{"formula": "ScNbO2", "sg": "#166", "xc": "MACE-MPA-0 (machine-learned potential)", "formation energy from the elements [eV per atom]": -2.38}
{"formula": "LiBaScTeO6", "sg": "F-43m", "xc": "SevenNet-l3i5 (machine-learned potential)", "formation energy from the elements [eV per atom]": -1.88}
{"formula": "TiTaMo2", "sg": "Fm-3m", "xc": "DFT (PBE)", "formation energy from the elements [eV per atom]": -0.11}
{"formula": "Ta6PtPd", "sg": "#123", "xc": "SevenNet-0 (machine-learned potential)", "formation energy from the elements [eV per atom]": -0.20}
{"formula": "InGaS2", "sg": "#187", "xc": "DFT (r2SCAN)", "remark": "doubtful: it includes the strain energy of another functional's geometry", "formation energy from the elements [eV per atom]": -0.71}
{"formula": "Sc2Ru3Co3C2", "sg": "P-4m2", "xc": "DFT (PBE)", "formation energy from the elements [eV per atom]": -0.30}
{"formula": "Mo4IrPt2Ag", "sg": "#25", "xc": "DFT-LDA", "formation energy from the elements [eV per atom]": -0.14}
{"formula": "TlGaSSe", "sg": "#187", "xc": "PBE+D3(BJ)", "formation energy from the elements [eV per atom]": -0.35}
{"formula": "Cs2HfCdBr6", "sg": "#164", "xc": "RPBE", "formation energy from the elements [eV per atom]": -1.57}
{"formula": "PbSnSeTe", "sg": "#160", "xc": "DFT-LDA", "remark": "doubtful: it includes the strain energy of another functional's geometry", "formation energy from the elements [eV per atom]": -0.35}
{"formula": "Sn4SSe3", "sg": "Pmmm", "xc": "DFT (PBEsol)", "formation energy from the elements [eV per atom]": -0.45}
{"formula": "NaLiV4O8", "sg": "#216", "xc": "DFT (PBE)", "formation energy from the elements [eV per atom]": -2.26}